Calculated properties

formula; system; functional; remark; adsorption energy, negative when adsorption is favourable [eV]
HF on amorphous SiO2 with fluorine at 4.1 per nm²; molecular adsorbate, areal density 0.69 nm⁻²; RPBE-D3//r2SCAN+rVV10; "not checked against measurements; one small patch, and a learned potential made the glass; the surface is metastable, as it has a lower form"; -0.26